First-principles data

With r2SCAN on r2SCAN+rVV10 geometries, we obtain for the reaction Si-O + HF → Si-F + H-O of one molecule with one Si-O bond in regular-density glassy SiO2 (structure created by bond switching) (at one 1.63 Å bond picked as typical, with the attacked Si bonded to 4 O, and the leaving O to 2 Si at an angle of 130° to the bond) (remark: the same calculation in r2SCAN+rVV10 missed its lab check on reaction energies; the glass is a bond-switching model) an energy of reaction from the separated gas molecule and glass, negative when energetically favored of 0.02 eV.

Calculations on the first transition state (TS1) of Si–O bond cleavage by H2O, assisted by H3PO4, in the Si(OH)2F-OSi(OH)3 cluster model of SiO2 in water (3 further explicit waters, etchant at 1 mol/L, associative path; at this point: Si-O forms) with ωB97M-V/SMD//B3LYP-D4 yield a Si–O(leaving group) Wiberg bond index of 0.71, an IAO-derived charge of the silicon center of 1.97 e, an IAO charge q(O) of the leaving atom of -1.02 e and a Wiberg index for the partially formed Si-O bond of 0.20.

Calculations on the reaction CH3CH* + O* → CH3C* + OH* on Mo(110) with harmonic transition-state theory on optB88-vdW//rev-vdW-DF2 (remark: the same calculation in rev-vdW-DF2 missed its lab check on barriers) yield a 200 °C forward rate constant per site at unit coverages, log10(k/s⁻¹) of 1.7, a 300 °C forward rate constant per site at unit coverages, log10(k/s⁻¹) of 3.7, a 400 °C forward rate constant per site at unit coverages, log10(k/s⁻¹) of 5.1 and a log₁₀(k_−1/s⁻¹), reverse step, per site with θ = 1 for each reacting adsorbate, T = 300 °C of 6.1.

Calculations on the reaction Ge-H* + SiH3Cl → Ge-SiH3* + HCl on H-passivated Ge(100)-2×1 with each dimer atom bonded to one H (1.28 nm² cell) with rev-vdW-DF2//r2SCAN+rVV10 (remark: not checked against measurements) yield a ΔEr for forming the adsorbed products from the non-interacting reactants of 0.28 eV, a reaction energy from the separated reactants to the separated products of 0.42 eV and a byproduct desorption energy, E_des of 0.15 eV.

With r2SCAN+rVV10, we obtain for the etch step (*Ge)(*Si)Si(OH)2 + H2O(g) → (*Ge)Si(OH)3 + *SiH (H2O breaking the Si-Si back bond; once the site has reacted with 1 H2O) on Si0.5Ge0.5(100)-(2×1):H (one H per dimer atom) (at the Si that starts bonded to O at 1.64, O at 1.65, Si at 2.36 and Ge at 2.41 Å, whose 2.36 Å bond breaks, 1.22 nm² cell) (remark: one random arrangement of the alloy) a change in zero-point energy from the adsorbed reactant to the transition state of -0.03 eV, a zero-point correction to the barrier measured from the separated reactants of 0.08 eV, a zero-point contribution to the adsorption energy of the reactant of 0.1 eV and a zero-point term in the energy of reaction, referenced to the separated reactants of 0.02 eV.

With GGA-PBEsol, we obtain for antipolar orthorhombic (Pbca) Hf0.5Zr0.5O2 with Y on 6.25% of the cation sites and compensating vacancies on 1.56% of the O sites (clamped to the polar phase's (111) plane at -3% biaxial strain, in its own lowest orientation, one quasi-random Hf15Zr15Y2O63 cell) (remark: not checked against measurements) an energy relative to the polar orthorhombic Pca2_1 film of -9.5 meV per formula unit.

With PBEsol + non-self-consistent spin-orbit coupling on rescaled r2SCAN geometries, we obtain for a free-standing 1.23 nm thick (100) film of Ag (Fm-3m) (6 atomic layers) a N(EF) of 0.260 states/(eV atom).

Calculations on Se-doped InAs (F-43m, 6.6×10²⁰ cm⁻³, 3.7% of As sites substituted) (periodic array of neutral dopants, at the undoped r2SCAN+rVV10 lattice, no spin-orbit coupling) with HSE06 on r2SCAN geometries (remark: this method missed its lab check; the sampled k-points may miss some valleys) yield a height of the Fermi level above the valence band top of 1.760 eV, a blue shift of the absorption edge of 1.489 eV, a m*e,opt of 0.236 m0 and an unscreened free-carrier plasma energy of 1.96 eV.

Calculations on an I atom (bonded to 3 Cu of the surface; one of 4 alike) of reacted SnI4 (split into I2Sn (on Cu) and 2 × I (on Cu)) on clean Cu(111) (coverage 1.14 per nm²) with r2SCAN+rVV10 (remark: other products may be lower) yield a d_min(I_ads–Cu_surf) of 2.72 angstrom, a d_max(I–Cu_surf) of 2.74 angstrom and a height z (z = 0 at the top heavy atom of the adsorbate-free surface) of 2.3 angstrom.

With HSE06 at r2SCAN's lattice, we obtain for the point defect C_O in monoclinic HfO2 (P2_1/c, #14) (charge +4, at a 3-fold site of O, C1 symmetry) an average C–O bond length over 2 bonds to the defect C of 1.304 angstrom.

With optB88-vdW//r2SCAN+rVV10, we obtain for the reaction Ru(dmpd)2 → C14H21Ru* + H* (by C-H scission; Ru(dmpd)2 = bis(2,4-dimethylpentadienyl)ruthenium) at a full inhibitor layer of bis(dimethylamino)dimethylsilane (bound by SiMe2(NMe2)2 → SiC6H17N2* + ½ H2; 1.9 per nm²), less one molecule per cell, on clean Ru(0001) (1.57 nm² cell) (remark: not checked against measurements; a spectator ligand has slipped on or left its metal; the inhibitors move aside, over an unknown barrier) a ΔEr for forming the adsorbed products from the non-interacting reactants of -0.72 eV.

Calculations on an unsupported (101) nanosheet comprising 5 cationic layers of t-ZrO2 (P42/nmc) (indexed on a 3.6 × 3.6 × 5.2 Å cell, with 2 × (O replaced by NH) on each face per 45 Å² cell) with r2SCAN+rVV10 (remark: the same calculation in HSE06 missed its lab check; sensitive to the arrangement of H; the k-mesh can miss a band edge) yield an ionisation potential from the bulk valence band maximum averaged over the two faces of 6.68 eV.